K2TlInSb2 (space group Cm), on the lattice of K2AlInSb2 by HSE06 → calculated band gap 0.53 eV
AuAg (space group Pm-3m) by HSEsol → calculated band gap 0.00 eV